## ordered Zr2Se2.5S0.5 (C2/m, No. 12)
r²SCAN results
interband ε2 at 0.5 eV: 6.9
interband ε2 at 0.75 eV: 0.99
interband ε2 at 1 eV: 1.4
interband ε2 at 1.25 eV: 12
interband ε2 at 1.5 eV: 21
interband ε2 at 2 eV: 18

## SnTl2Te5 (I4/mcm, No. 140)
r²SCAN+rVV10 results
interband ε2 at 3 eV: 15
interband ε2 at 5 eV: 7.9

## Ca2Pd3Sb (R-3m)
r²SCAN results
interband ε2 at 3 eV: 6.2
interband ε2 at 5 eV: 6.4

## GdB2C2 (P4/mbm, No. 127)
r²SCAN results
interband ε2 at 3 eV: 4.9
interband ε2 at 5 eV: 5.6